When NiAl (CsCl prototype), Σ5 (310)[001] symmetric tilt GB, Cu on Ni site (one impurity atom per 0.78 nm²) is calculated with r2SCAN (remark: not checked against measurements), the min E$_{seg}$ vs. substitutional solute in bulk NiAl (E$_{seg}$ < 0: segregation favored) is -0.26 eV.